Simulation summary

Crystal	Space group	Case	Functional	Specific surface energy [J m-2]
hafnium titanium oxide HfTi2O6	No. 12	(001) facet	r2SCAN	1.01